compound; space group; system; method; remark; result
Cd₄TeSe₃(110); P-43m; -; HSE06, as a correction to r2SCAN+rVV10; -; "IP (HSE06) 6.07 eV; E_vac − E_CBM (HSE06, most stable face) 4.61 eV"
Ag₃BiRu₂(SO₄)₆; P-1; -; DFT (r2SCAN); -; "elastic shear modulus 20 GPa; Young modulus 52 GPa"
CaSn₃F₁₂; P-1; -; DFT (r2SCAN); -; "elastic shear modulus 11 GPa; Young modulus 25 GPa"
KV₆Si₈O₂₄; C2/m; -; DFT (r2SCAN); the magnetic order is undecided; FM stabilisation energy against the most favourable competing order -75 meV per magnetic atom
Ti2GeO6; Pbcn; neutral O vacancy; DFT (r2SCAN); -; vacancy-induced change in total magnetic moment 0.00 μ_B
monocalcium aluminate(102); P2₁/m; -; DFT (r2SCAN); -; surface formation energy 1.3 J/m^2
Rb₄NaSnWO₃F₉(10-11); R3m; -; DFT (r2SCAN); -; surface formation energy 0.4 J/m^2
thallium(I) oxide; P6₃/mmc; -; r2SCAN+rVV10; -; magnetization M 0.0 μ_B/atom